Computed values

When Zn6Se5Te (P3m1) is calculated with r2SCAN+rVV10, the atomic volume is 23.4 A^3/atom.
We ran rVV10 on CdNS3 (R-3) and found that its atomic volume is 19.0 A^3/atom.
When ordered In0.5Ga0.5S (I4/mcm) is calculated with PBEsol, the atomic volume is 22.3 A^3/atom.
When Cd4SSeTe2 (I-42m) is calculated with MACE-MPA-0 (machine-learned potential), the atomic volume is 32.1 A^3/atom.